Computed values

NaH3N3C3O3Cl in R3m, rhombohedral / HSE06+BSE / E_B of the lowest-lying direct exciton 3.599 eV / optical gap (lowest bright exciton) 4.826 eV / refractive index at λ = 589 nm from the Bethe–Salpeter equation 1.713
PbSnZnBeAs4 in I-4, tetragonal / HSE / calculated bandgap energy 0.4 eV
ordered In0.75Al0.25P0.75Sb0.25 in R3m, rhombohedral, +2.25% shear, axes [0001] and [11-20] / PET-OMat-S (machine-learned potential) / lowest q = 0 optical phonon frequency ν_opt (minus sign if imaginary) 33.36 cm-1
ordered Ga0.5Al0.5P in P2/m, monoclinic / DFT-LDA / mean atomic volume 20 A^3/atom